Simulation summary

HISS run on O dangling bond (backed by one Si) with added H near the interface of SiO2 on Si0.75Ge0.25(110) strained to Si, distance from interface 1 into the amorphous SiO2: 5.8 Å (remark: one site in one model; a lower structure may be missing; the same calculation in HSE06 missed its lab check) finished: E_bind of H (isolated-atom reference, positive = stable against loss of the atom), same charge 0 with and without the atom = 5.50 eV, H binding energy Eb (free-atom reference, EF at the Si0.75Ge0.25 VBM, positive = bound) = 5.05 eV, binding energy with respect to free atomic hydrogen for a mid-gap Fermi level in Si0.75Ge0.25 (positive means favourable) = 4.47 eV, energy released on binding a free H atom with the Fermi level at the bottom of the Si0.75Ge0.25 conduction band = 3.89 eV
HISS run on trivalent silicon defect (bonded to two Si and one O) capped with H near the (001) Si/SiO2 interface, 1.3 angstroms inside the silicon from interface 1 (remark: one site in one model; a lower structure may be missing; the same calculation in HSE06 missed its lab check) finished: E_bind of H (isolated-atom reference, positive = stable against loss of the atom), same charge 0 with and without the atom = 3.70 eV, hydrogen binding energy referenced to the free atom for a Fermi level at the silicon valence band edge (positive when bound) = 3.30 eV, energy gained on binding a free hydrogen atom when the Fermi level lies at silicon mid-gap = 3.70 eV, energy required to remove H as a free atom with EF at the bottom of the Si conduction band = 3.70 eV
HISS run on V_O–H complex near the a-Al2O3/a-InGaZnO4 interface, distance from interface 2 into the amorphous InGaZnO4: 1.6 Å (remark: one site in one model; includes a wider rearrangement of the stack; not checked against measurements) finished: E_bind of H (isolated-atom reference, positive = stable against loss of the atom), same charge +1 with and without the atom = 3.31 eV
HSE06 run on C dangling bond (backed by three Si, a C adatom over a second-layer C) with added H near the interface of SiO2 on the polar faces of 4H-SiC (model 2), 0.4 Å into the amorphous SiO2 from interface 1, the Si face (0001) of 4H-SiC against SiO2 (remark: one site in one model; a lower structure may be missing; the defect moves or rebonds away from this site; this method missed its lab check) finished: E_bind of H (isolated-atom reference, positive = stable against loss of the atom), same charge +1 with and without the atom = 2.09 eV, binding energy of H relative to the gas-phase atom (Fermi energy at the valence-band maximum of 4H-SiC, positive if favourable) = 3.60 eV
HSE06+D3(BJ) run on dangling bond on twofold Al-coordinated O with H added near the interface between amorphous Al2O3 and a MoS2 monolayer, distance from interface 1 into the amorphous Al2O3: 1.2 Å (remark: one site in one model; the defect moves or rebonds away from this site; includes a wider rearrangement of the stack; its depth differs with its charge; a lower structure may be missing; not checked against measurements) finished: binding energy (positive if bound) relative to a free H atom (Fermi level at the VBM of monolayer MoS2) = 4.31 eV
HISS run on an O vacancy with added H near the interface of amorphous Al2O3 on bixbyite In2O3(001), 1.2 Å into the amorphous Al2O3 from interface 1 (remark: one site in one model; a lower structure may be missing; the passivant doesn't stay bonded at the defect; includes a wider rearrangement of the stack; its depth differs with its charge; not checked against measurements) finished: Eb(H) (isolated-atom reference, EF = EV of bixbyite In2O3, positive if bound) = 6.30 eV, hydrogen binding energy referenced to the isolated atom (Fermi energy at the center of the bixbyite In2O3 bandgap, positive if favorable) = 4.53 eV, E_bind(H) (isolated-atom reference, exothermic positive, EF = E_CBM of bixbyite In2O3) = 2.75 eV
HSE06 run on an O vacancy with added H near the interface of amorphous HfO2 on amorphous In3GaZn2O8, 0.5 Å into the amorphous In3GaZn2O8 from interface 2 (remark: one site in one model; not checked against measurements) finished: E_bind of H (isolated-atom reference, positive = stable against loss of the atom), same charge +1 with and without the atom = 3.24 eV
HSE06 run on a Ge dangling bond (backed by two Si and one Ge) with added H near the interface of SiO2 on relaxed Si0.25Ge0.75(001), 0.9 Å into the Si0.25Ge0.75 from interface 1 (remark: one site in one model; a lower structure may be missing; this method missed its lab check) finished: E_bind of H (isolated-atom reference, positive = stable against loss of the atom), same charge 0 with and without the atom = 3.25 eV, H binding energy Eb (free-atom reference, EF at the Si0.25Ge0.75 VBM, positive = bound) = 3.25 eV, binding energy with respect to free atomic hydrogen for a mid-gap Fermi level in Si0.25Ge0.75 (positive means favourable) = 3.05 eV, energy released on binding a free H atom with the Fermi level at the bottom of the Si0.25Ge0.75 conduction band = 2.64 eV
HISS run on Hf on In's site with added H near the interface of amorphous HfO2 on amorphous In2O3, 3.0 Å into the amorphous In2O3 from interface 1 (remark: one site in one model; not checked against measurements) finished: E_bind of H (isolated-atom reference, positive = stable against loss of the atom), same charge +2 with and without the atom = 5.24 eV, dissociation energy for release of a free H atom, EF = E_CBM of a-In2O3 = 3.40 eV
HISS run on B substituting for Si together with added H near the amorphous SiO2/amorphous InGaZnO4 interface (structural model 2), distance from interface 1 into the amorphous SiO2: 3.0 Å (remark: one site in one model; includes a wider rearrangement of the stack; not checked against measurements) finished: energy required to remove the H atom to a free atom, with the Fermi level at midgap of amorphous InGaZnO4 = 5.10 eV, dissociation energy for release of a free H atom, EF = E_CBM of a-InGaZnO4 = 3.33 eV
HSE06 run on V_O–H complex near the a-Al2O3/a-InGaZn4O7 interface, distance from interface 1 into the amorphous InGaZn4O7: 1.0 Å (remark: one site in one model; not checked against measurements) finished: E_bind of H (isolated-atom reference, positive = stable against loss of the atom), same charge +1 with and without the atom = 3.39 eV
HISS run on an O vacancy with added H near the interface of amorphous Al2O3 on amorphous In3GaZn2O8, 6.7 Å into the amorphous In3GaZn2O8 from interface 2 (remark: one site in one model; the defect moves or rebonds away from this site; a lower structure may be missing; the passivant doesn't stay bonded at the defect; includes a wider rearrangement of the stack; not checked against measurements) finished: dissociation energy for release of a free H atom, EF = E_VBM of a-In3GaZn2O8 = 5.55 eV, energy required to remove the H atom to a free atom, with the Fermi level at midgap of amorphous In3GaZn2O8 = 3.96 eV, dissociation energy for release of a free H atom, EF = E_CBM of a-In3GaZn2O8 = 2.36 eV